Calculated properties

tetragonal Fe5SiB2(2 1 3) (I4/mcm) | r²SCAN | surface energy per unit area: 2.39 J/m2
tetragonal Mn2B (I4/mcm), (110) surface | r²SCAN | surface energy per unit area: 2.71 J/m2
tetragonal CaPr2Sn2(2 0 1) (P4/mbm) | r²SCAN | surface energy per unit area: 0.93 J/m2
tetragonal CuZn2GaTe4(1 0 1) (I-42m) | r²SCAN+rVV10 | surface energy per unit area: 0.58 J/m2
orthorhombic YScSe3(0 2 3) (Cmcm) | r²SCAN | surface energy per unit area: 0.59 J/m2
cubic Ni2VAl(1 1 0) (Fm-3m), spin-restricted | r²SCAN | surface energy per unit area: 2.11 J/m2
Mg2Ir6B (Fm-3m), (110) surface | r²SCAN | surface energy per unit area: 2.23 J/m2
Zn2SiO4-III (Pnma), (310) surface | r²SCAN+rVV10 | surface energy per unit area: 1.06 J/m2
trigonal SrMg2Bi2(10-11) (P-3m1) | r²SCAN | surface energy per unit area: 0.40 J/m2
LaAg2Sb2 (P4/nmm), (101) surface | r²SCAN+rVV10 | surface energy per unit area: 0.59 J/m2
orthorhombic Cu2CdIn2Se5(1 1 1) (C222_1) | r²SCAN | surface energy per unit area: 0.46 J/m2
orthorhombic NbOsB(0 1 0) (Pbam) | r²SCAN | surface energy per unit area: 3.39 J/m2